Computed values

monoclinic AsP3 (Cm, #8) by r2SCAN + spin-orbit coupling => valence spin splitting 0.00 meV, conduction spin splitting 23 meV
Ca5GeSe6 (C2/m) by r2SCAN + spin-orbit coupling => valence spin splitting 0.00 meV, valence spin splitting coefficient α 0.00 eV Å, conduction spin splitting 0.00 meV, conduction spin splitting coefficient α 0.00 eV Å